Simulation summary

| Compound | Space group | System | Functional | Remark | Isotropic ⁶⁹Ga hyperfine coupling a [MHz] | Axial ⁶⁹Ga hyperfine coupling b (A∥ = a + 2b) [MHz] |
|---|---|---|---|---|---|---|
| wurtzite GaN | - | Cd–In complex (Cd_Ga–In_Ga), charge +1, spin 1, about C1 symmetry, nucleus: Ga with 4 N at 1.93 to 1.95 Å, 5.19 Å from the atom with the most spin | HSE | the isotropic part lacks core polarization | -44.6 | 0.95 |
| β-Ga2O3 | C2/m | Cl–Li complex (Cl_O–Li_Ga), charge 0, spin 1/2, on the Ga site with 4 O at a mean 1.84 Å and the O site with 3 Ga at a mean 1.91 Å, about C1 symmetry, nucleus: Ga with 4 O at 1.83 to 1.86 Å, 3.28 Å from the atom with the most spin | PBEsol on HSE06 geometries | the isotropic part lacks core polarization | -24.4 | 0.73 |
| ZB GaAs | - | Ag replacing Ga, charge -1, spin 1/2, about C1 symmetry, nucleus: Ga with 4 As at 2.43 to 2.47 Å, 2.43 Å from the atom with the most spin | HSE | sensitive to the k-mesh; the isotropic part lacks core polarization | -34.2 | 2.42 |
| ordered Hf0.5Zr0.5O2 | Pc | Ga–W complex (Ga_Hf–W_Hf), polar orthorhombic phase, Hf and Zr in alternate (001) planes, charge -1, spin 1, about C1 symmetry, nucleus: Ga with 5 O at 1.94 to 2.09 Å, part of the defect, 3.65 Å from the atom with the most spin | DD-PBE0 on HSE06 geometries | the isotropic part lacks core polarization | 36.5 | 1.04 |
| zinc-blende GaP | F-43m | vacancy of P next to interstitial H, charge +1, spin 1/2, about Cs symmetry, nucleus: Ga with 3 P at 2.31 to 2.32 Å, 4.03 Å from the atom with the most spin, mean of 2 alike | r2SCAN on HSE06 geometries | this charge is never the stable one; the isotropic part lacks core polarization; in a test radical the isotropic part was over 25% off the all-electron value | 65.1 | 15.6 |
| bixbyite In2O3 | - | Ga–Mg complex (Ga_In–Mg_In), charge 0, spin 1/2, on the In site with 6 O at a mean 2.18 Å and the In site with 6 O at a mean 2.19 Å, about C1 symmetry, nucleus: Ga with 6 O at 2.00 to 2.15 Å, part of the defect, 2.15 Å from the atom with the most spin | HSE | a lower, rearranged state exists; the isotropic part lacks core polarization | -45.5 | -0.63 |
| alpha-Al2O3 | - | Ga–Ga complex (Ga_Al–Ga_Al), charge +1, spin 1/2, about C1 symmetry, nucleus: Ga with 6 O at 1.87 to 2.15 Å, part of the defect, 2.15 Å from the atom with the most spin | DD-PBE0 on HSE06 geometries | the isotropic part lacks core polarization | -17.2 | 0.32 |